LDA run on BaZrO3 (I4/mcm), Br substituting for O (6-fold site), 1 in 24 (remark: doubtful: it includes the strain energy of another functional's geometry) finished: ΔE_sub = 5.7 eV
vdW-DF-cx run on SrMoO4 (strontium molybdate(VI)) (Cmcm, no. 63) (remark: doubtful: it includes the strain energy of another functional's geometry) finished: heat of formation = -2.6 eV per atom; vs experimental value: SrMoO4 (I41/a): formation enthalpy = -2.667 eV/atom
rVV10 run on Hf2Zr2NbS10 (P-3m1, no. 164), neutral vacancy on the Hf sublattice, 45 atoms/cell (remark: doubtful: the cells may differ in a second way, such as a distortion that only some of them made, so their differences needn't come from the stated change) finished: density of states within about 0.4 eV of the Fermi energy = 0.178 states/eV per atom
r2SCAN run on Ti2IrAl3 (P63/mmc, no. 194), neutral vacancy on the Ti sublattice, 36 atoms/cell finished: average displacement of first-nearest-neighbor atoms away from the defect site = 0.017 Å, maximum displacement of a host atom from its unrelaxed position = 0.128 Å
r2SCAN run on Cd2HgSSe2 (010) surface (Cmc21, no. 36), d_slab = 3.7 Å finished: IP = 5.7 eV
r2SCAN+rVV10 run on Se4TeO (C2) finished: atomic volume = 27 A^3/atom
r2SCAN run on La2YSb2 (P4/mbm), neutral La vacancy, 30-atom cell, from the pure elements finished: defect formation energy = 2.1 eV
PBEsol run on Ga2MnWO8 (Cmmm, no. 65), neutral vacancy on the O sublattice (next to 2 Ga and 1 W), 24 atoms/cell finished: total magnetization of the cell = 6 Bohr magnetons, highest spin moment of any atom = 2.595 Bohr magnetons